Calculated properties

Pb4CdSTe4 in R3m, +3.6% shear strain between [11-20] and [1-100] / PBEsol / lowest zone-center optical phonon frequency (negative if imaginary): 31.71 1/cm
Pd₃Pt₄Si in No. 139 / SevenNet-0 (machine-learned potential) / lowest zone-center optical phonon frequency (negative if imaginary): -122.4 1/cm
AsCdGaTe in No. 160 / MACE-MPA-0 (machine-learned potential) / lowest zone-center optical phonon frequency (negative if imaginary): 39.66 1/cm
AgCu2AlO4 in I-42m / PBEsol / lowest zone-center optical phonon frequency (negative if imaginary): 64.29 1/cm
Ga₃Ir₂Pd in No. 123, +4.5% shear deformation between [100] and [001] / HSE06 / lowest zone-center optical phonon frequency (negative if imaginary): 36.59 1/cm
wurtzite CSi, under biaxial strain of -0.75% in the (11-20) plane / r2SCAN / lowest zone-center optical phonon frequency (negative if imaginary): 270.5 1/cm / orientation-averaged phonon thermal conductivity at 300 K: 515.7 W m⁻¹ K⁻¹ / κph(300 K) perpendicular to the c axis: 536.8 W m⁻¹ K⁻¹ / c-axis κ_lat at 300 K: 473.5 W m⁻¹ K⁻¹ / isotopically pure lattice thermal conductivity κ_pure at 300 K, averaged over x, y and z: 586.1 W m⁻¹ K⁻¹ [experiment: CSi (4H, P63mc): thermal conductivity 4.9 W/(cm K) (very high purity, lightly n-type); unstrained CSi (4H, P63mc): thermal conductivity 345 W/(m K) (single crystal, along c, 300 K, semi-insulating); unstrained CSi (6H, P63mc): thermal conductivity 490 W/(m K) (single crystal, in the basal plane, 300 K, high purity)]
ordered Cd₀.₇₅Zn₀.₂₅Se₀.₇₅Te₀.₂₅ in No. 8, -0.75% strain applied along the [100] axis / r2SCAN / lowest zone-center optical phonon frequency (negative if imaginary): 29.69 1/cm
AgAs₂AuBa₂ in No. 187 / SevenNet-0 (machine-learned potential) / lowest zone-center optical phonon frequency (negative if imaginary): 44.36 1/cm